Calculated properties

| Formula | Space group | Case | Method | Near-Fermi-level density of states (DOS, window half-width ≈ 0.2 eV) [states/eV per atom] |
|---|---|---|---|---|
| trigonal Al1 F6 K2 | P-3m1, #164 | under an applied pressure of 10 GPa | OFR2 | 1.270 |
| monoclinic Mg1 Pd5 | C2/m, #12 | - | r2SCAN+SOC | 1.149 |